First-principles data

crystal; space group; case; theory; remark; result; experiment
CaMgH2N2; Pnnm; -; GGA-PBEsol; -; "mean electronic dielectric constant ε∞ 5.037; directionally averaged long-wavelength refractive index 2.244"; -
TiReS2Te2; P3m1; -; r2SCAN+D3(BJ); -; formation enthalpy -0.59 eV per atom; -
MoAs2; P-6m2; -; r²SCAN; -; "calculated density 7.150 g/cm³; mean nearest-neighbour (NN) spacing 2.454 Å; lattice constant a 3.476 Å; cell parameter along the c axis 5.456 Å; mean bond length between the Mo site and its 6 nearest neighbours 2.515 Å"; -
BaO; F-43m; -; PET-OMAD-S (machine-learned potential); -; elastic-constant Debye temperature TD 89.82 K; BaO (rock salt, Fm-3m): Debye temperature = 291.6 K (298 K, from elastic constants, Hill average of single-crystal constants)
ZnHgS2; Pmn2_1; -0.75% biaxial strain in the (001) plane; r²SCAN; -; theoretical direct band gap 0.903 eV; -
LaRuCuB2; I-4m2; -; HSE06; without LO-TO splitting; maximum zone-center phonon frequency (no LO-TO splitting) 550 cm^-1; -
BaGaAs; P3m1; -; r²SCAN; -; "calculated density 5.449 g/cm³; mean nearest-neighbour (NN) spacing 2.882 Å; lattice constant a 4.348 Å; cell parameter along the c axis 5.250 Å; mean bond length between the As site and its 3 nearest neighbours 2.683 Å"; -
B2PSb; R3m; +2% uniaxial strain along [11-20]; GGA-PBEsol; "doubtful: differences from other cells or methods may come from unequal k-meshes, smearings or other settings; without LO-TO splitting"; maximum zone-center phonon frequency (no LO-TO splitting) 771 cm^-1; -
B2 CoTi; Pm-3m; -; GGA-PBEsol; -; theoretical VBM–CBM gap 0.00 eV; band gap = 0 eV (a metal, no gap)
Y2Rh; Fm-3m; -; SevenNet-0 (machine-learned potential); -; mean atomic volume 26.7 Å³ per atom; -
CdMg6S7; R3m; -; LDA; -; theoretical direct band gap 2.139 eV; -
SrHgF4; P4/mmm; -; HSE12s; -; "theoretical direct band gap 4.811 eV; median optical excitation energy 14.49 eV"; -
Ba4SeS2Te; Pmmm; -; MACE-MPA-0 (machine-learned potential); -; "G_VRH 23.18 GPa; Young's modulus (Voigt–Reuss–Hill average) 58.18 GPa; highest phonon frequency at q = 0 for the cell used in the calculation 186.6 cm^-1; ΔH_mix relative to Ba4Se3Te (Pmmm) and Ba4S3Te (Pmmm) 16.86 meV atom⁻¹; Voigt-Reuss-Hill Poisson ratio ν_VRH 0.255; polycrystalline longitudinal elastic wave velocity vl 3.928 km/s"; -
MnTiNbAu; Cmm2; -; PBEsol+DMFT; -; "largest long-lived d-shell local moment in the paramagnetic state 2.890 μ_B; largest instantaneous d-electron local moment 3.240 μ_B"; -
TaTi2Co9; P-3m1; -; GGA-PBEsol; doubtful: the cell and its end members may not have kept one structure; ΔH_mix relative to TiCo3 (Pm-3m) and TaCo3 (Pm-3m) -1.197 meV atom⁻¹; -
SiC; Imm2; +3% biaxial strain in the (001) plane; GGA-PBEsol; -; lowest ω_opt(Γ) (< 0 if imaginary) 308.4 cm^-1; -